Simulation summary

We ran r²SCAN+rVV10 on Mg-doped antipolar orthorhombic Pbca HfO2 with 6.25% Mg on the cation sites and 3.12% charge-compensating O vacancies on the O sites (clamped to the polar phase's (001) plane at -2% biaxial strain, in its own lowest orientation, one quasi-random Hf30Mg2O62 cell) and found that its mean net Bader charge of Mg is 1.77 e, its mean net Bader charge of Hf is 2.72 e and its mean net Bader charge of O is -1.37 e.